1. CH3CCH2 adsorbed on N-terminated ε-TaN(10-11): optB88-vdW//rev-vdW-DF2 (remark: the same calculation in rev-vdW-DF2 missed its lab check) E_form using CH4 gas and H2 gas as references 1.16 eV
2. V_O near the a-Al2O3/a-InGaZnO4 interface, a-InGaZnO4 side, 0.2 Å from interface 1, local coordination 1 Al + 1 Ga + 1 Zn, Fermi level at the valence band maximum of a-InGaZnO4, O2 molecule reference: r²SCAN (remark: one site in one model; a lower structure may be missing; not checked against measurements) ΔHf (q = +2) 0.25 eV
3. O interstitial defect in amorphous InGaZnO4, cooling rate = 270 K/ps, at a site where it rests at charge 0 as a peroxide ion, with O bonded to Zn at 2.02 Å, Ga at 2.06 Å, and O bonded to Ga at 1.98 Å, Zn at 2.03 Å, Fermi level at the conduction band minimum, against ½O2: HISS (remark: a learned potential made the glass; not checked against measurements, and a related check on crystals missed; a single hole may be bound too weakly; one site in one model; includes a lasting rearrangement of the glass) charged-state formation energy (q = -1) -0.98 eV
4. SiCl2SiCl3/C49-TiSi2(021) (Si-terminated, a < c < b): RPBE//rev-vdW-DF2 (remark: the same calculation in rev-vdW-DF2 missed its lab check) formation energy (gas-phase references: HCl, SiH4, H2) -3.23 eV
5. Mo(NH)Br on β-Mo2N(001) with both Mo and N atoms in the terminating layer: RPBE//rev-vdW-DF2 (remark: the same calculation in rev-vdW-DF2 missed its lab check) E_form using solid Mo and HBr, NH3 and H2 gases as references -0.91 eV
6. CH2CHCHCH adspecies on the Al termination of CuAl2(001) (theta phase): rev-vdW-DF2 (remark: this method missed its lab check) E_form using CH4 gas and H2 gas as references 3.53 eV
7. a-In-Ga-Zn-O (In:Ga:Zn = 2:3:1) containing an O_i defect, site of a peroxide dumbbell at defect charge 0, one O lying 1.94 Å from Ga and 2.12 Å from In, its partner 2.00 Å from Ga and 2.61 Å from In, Fermi level at EC, half of one O2 molecule as reference: r²SCAN (remark: a learned potential made the glass; not checked against measurements, and a related check on crystals missed; one site in one model) charged-state formation energy (q = 0) 0.91 eV
8. CH2C(O)CHC(CH)O adsorbed on Rh(111) precovered with 3.0 I per nm², 1.01 nm² cell: r2SCAN+rVV10//rev-vdW-DF2 (remark: the same calculation in rev-vdW-DF2 missed its lab check on clean surfaces; the slab's lower magnetic state isn't used) formation energy (gas-phase references: CH4, H2O, H2) 6.16 eV, shift in adsorption energy vs. the clean surface (positive if weaker) 0.13 eV
9. Si(CH3)(OC(CH3)(CHC(CH3)(O))) on Ru(0001): rev-vdW-DF2 (remark: this method missed its lab check) E_form using CH4, SiH4, H2O and H2 gases as references 2.03 eV
10. CH3C(CH)N adsorbed on Co(0001): optB88-vdW//rev-vdW-DF2 (remark: the same calculation in rev-vdW-DF2 missed its lab check) formation energy (gas-phase references: CH4, NH3, H2) 2.75 eV
11. CNH2* on Si-terminated TaSi2(10-12): rev-vdW-DF2 (remark: this method missed its lab check; the surface itself rearranges) formation energy (gas-phase references: CH4, NH3, H2) 1.12 eV
12. TiH(NH)F/TiN(100) with mixed N/Ti termination: r2SCAN+rVV10//rev-vdW-DF2 (remark: the same calculation in rev-vdW-DF2 missed its lab check) E_form using solid Ti and HF, NH3 and H2 gases as references -3.51 eV
13. MoCl on N/Mo(110) at an N precoverage of 7.1 atoms/nm², supercell area of 1.12 nm²: RPBE//rev-vdW-DF2 (remark: the same calculation in rev-vdW-DF2 missed its lab check on clean surfaces) E_form (ref. Mo(s), HCl(g), H2(g)) -0.77 eV, shift in adsorption energy vs. the clean surface (positive if weaker) -0.32 eV
14. interstitial O2 molecule in a-InZnO with In:Zn = 1:2, at a site beside a void where it rests at charge -1 as a superoxide ion, with O bonded to Zn at 2.08 Å, Zn at 2.15 Å, Zn at 2.49 Å, and O bonded to In at 2.22 Å, In at 2.47 Å, Fermi level at the conduction band minimum, against O2 gas: HSE06 (remark: a learned potential made the glass; not checked against measurements, and a related check on crystals missed; without dispersion; one site in one model; includes a lasting rearrangement of the glass) charged-state formation energy (q = -1) 0.88 eV
15. AlH(N,N′-dimethylacetamidinate) adsorbed on Al/Ir-terminated IrAl(110), Me-amd: N,N'-dimethylacetamidinate: optB88-vdW//rev-vdW-DF2 (remark: the same calculation in rev-vdW-DF2 missed its lab check; a bond is so stretched that an adsorbate may be little more than its pieces) E_form using solid Al and CH4, NH3 and H2 gases as references 0.50 eV
16. CCHCHCHC adsorbate on the NiAl(110) slab with mixed Al–Ni termination and a pre-existing O adlayer of 8.5 atoms/nm², supercell area of 0.94 nm²: r2SCAN+rVV10//rev-vdW-DF2 (remark: the same calculation in rev-vdW-DF2 missed its lab check on clean surfaces; the layer rearranges into a higher form than its reference, and a lower one may exist) E_form using CH4 gas and H2 gas as references 7.52 eV, shift in adsorption energy vs. the clean surface (positive if weaker) 0.58 eV